Simulation summary

When Hg4SSeTe2 (space group I-4, no. 82) ((100) plane strained biaxially by +0.8%) is calculated with GGA-PBEsol, the volume is 30.8 Å³/atom.
We ran HSE on Mo2Al3 (space group I4/mmm) (at 4.5 GPa) and found that its N(E) within ~0.2 eV of E_F is 0.310 states/eV per atom.